DFT results

| crystal | symmetry | system | method | remark | density of states within about 0.4 eV of the Fermi level [states/eV per atom] |
|---|---|---|---|---|---|
| tetragonal intermetallic La3Zn2 | I4/mmm | La-site Y (Y_{La}) (13-fold site), 1 in 15 | HSE12s | - | 0.795 |
| orthorhombic intermetallic In5Al | Fmmm | - | N12 | - | 0.447 |
| rhombohedral Ti2CSb | R-3m | neutral Ti-site vacancy (V_{Ti}), 28-atom cell | PBEsol+U | - | 0.680 |
| monoclinic intermetallic ScZr4In | C2/m | Sc-site Hf (Hf_{Sc}), 1 in 6 | PBEsol | - | 1.178 |
| monoclinic MoNbAs3 (molybdenum niobium arsenide) | C2/m | As-site P (P_{As}) (next to 3 Mo and 1 Nb), 1 in 18 | PBEsol | - | 0.458 |
| orthorhombic Ti4GeC2S | Amm2 | - | LDA | - | 0.381 |
| triclinic Sn4Si4C3Ge5 | P1 | - | OFR2 | - | 0.101 |
| Cu3Sn | I4/mmm | neutral Sn vacancy, 32-atom cell | PBEsol | doubtful | 0.244 |